Calculated properties

CuAu5Sn4, (110) slab, with a thickness of about 12 Å by DFT-HSE06 => vacuum work function 4.30 eV
LaIrSn3 (100) (#107), thickness t = 7.1 Å by optB88-vdW => vacuum work function 4.22 eV